Simulation summary

Al₃RuLa₂ in P6₃/mmc, (213̄0) face by r2SCAN meta-GGA → surface energy 1.25 J/m2
kotulskite (PdTe) in P6₃/mmc, (101̄1) face by r2SCAN meta-GGA → surface energy 0.41 J/m2
RhPtSbTe₃ in P2₁, (100) face by r²SCAN+rVV10 → surface energy 0.70 J/m2
KTl3Cr2V2Cl10F2 in P1, (10-1) surface by r2SCAN meta-GGA (remark: perhaps lowered by a distortion) → surface energy 0.36 J/m2
Ta₇B₄C₆ in C2/m, (001) face by r2SCAN meta-GGA → surface energy 1.39 J/m2
WSi in P2₁3, (210) face by r2SCAN meta-GGA → surface energy 2.53 J/m2
SnNaP in P6₃mc, (101̄0) face by r2SCAN meta-GGA → surface energy 0.62 J/m2
UCaO₄ in R3̄m, (011̄2) face by r²SCAN+rVV10 → surface energy 0.92 J/m2
Pt₄Re₃ in P6₃/m, (0001) face by r2SCAN meta-GGA → surface energy 2.26 J/m2
Sc₅Te₄Se₄ in C2/m, (001) face by r²SCAN+rVV10 → surface energy 0.29 J/m2
Cu₂Li₄AsP in Pmn2₁, (101) face by r2SCAN meta-GGA → surface energy 0.50 J/m2
Ir₁₃Ni₃ in Amm2, (010) face by r2SCAN meta-GGA → surface energy 2.35 J/m2
Ca₈Ga₁₂O₂₇ in Amm2, (311) face by r2SCAN meta-GGA → surface energy 1.13 J/m2
CuNi₂MnMg₂ in Cmcm, (001) face by r2SCAN meta-GGA → surface energy 1.59 J/m2
LiMgGaP2 in Fdd2, (100) surface by r2SCAN meta-GGA → surface energy 0.68 J/m2
AlFe₃Ta₂Sb in R3m, (112̄0) face, no spin by r2SCAN meta-GGA → surface energy 2.51 J/m2
BiSn₄In in C2/m, (310) face by RPBE → surface energy 0.16 J/m2
LaTi3TaN5 in Pmmn, (106) surface by DFT (PBEsol) → surface energy 1.30 J/m2
ScAsS in P4/nmm, (110) face by r2SCAN meta-GGA → surface energy 0.63 J/m2
chalcopyrite BeSiSb₂ in I4̄2d, (211) face by r²SCAN+rVV10 (remark: may be polar) → surface energy 1.01 J/m2
double perovskite ScNaCs₂Br₆, (111) face by r²SCAN+rVV10 → surface energy 0.28 J/m2
Ca2BiRu2O7 in Cmc21, (100) surface by r²SCAN+rVV10 → surface energy 1.07 J/m2
Sn₃Cu₃Ir₄Zr₄Sc₃Sb₄ in C2, (110) face by r2SCAN meta-GGA (remark: may be polar) → surface energy 1.72 J/m2
GdPb₁₁SbTe₁₇ in P1, (111̄) face by r²SCAN+rVV10 → surface energy 0.38 J/m2
NiAgO₂ in Pmmn, (102) face by r2SCAN meta-GGA → surface energy 1.02 J/m2
Ta₄CN₃ in P6̄m2, (213̄0) face by r2SCAN meta-GGA → surface energy 2.92 J/m2
CdHAsTeO6 in P21, (001) surface by r²SCAN+rVV10 → surface energy 0.37 J/m2
VNiB3 in I41/amd, (001) surface, no spin by r2SCAN meta-GGA → surface energy 1.88 J/m2
Y2Be2FeSi2O10 in P21/c, (001) surface by r2SCAN meta-GGA → surface energy 1.28 J/m2
Li₆O₅AsCl in F4̄3m, (331) face by r2SCAN meta-GGA → surface energy 0.70 J/m2
Zr₂CuO₅ in P1̄, (100) face by r²SCAN+U+rVV10 → surface energy 0.47 J/m2
RhLa₃C₄ in C2/m, (100) face by r2SCAN meta-GGA → surface energy 1.11 J/m2